Simulation summary

We ran r2SCAN+U on the (010) surface of CuMoF6 (P-1) (ending in F over F and F, from the bulk band edges) and found that its conduction band minimum below the vacuum level is 6.6 eV.